{"formula": "cesium zinc antimonide (CsZnSb)", "sg": "#187", "xc": "r²SCAN", "E_form [eV atom⁻¹]": -0.51}
{"formula": "Zn4TeS3", "sg": "#186", "xc": "GGA-PBEsol", "compression modulus [GPa]": 69}